amorphous phase of InGaZnO4 (270 K/ps quench), Zn atom (bonded to 4 O; 3.11 Å from the defect) at interstitial H (charge -1; as a hydroxyl; nearest metals Ga at 2.4 Å, In at 2.5 Å, Zn at 2.6 Å, In at 2.7 Å and Zn at 2.7 Å); LAK on r2SCAN geometries (remark: such values missed their lab check; a learned potential made the glass; it may ionize in a larger cell; metals trap two of the electrons, and in HSE06 such forms are almost never as stable as charge +1; includes a lasting rearrangement of the glass); ⁶⁷Zn quadrupole coupling constant (C_Q): -16.6 MHz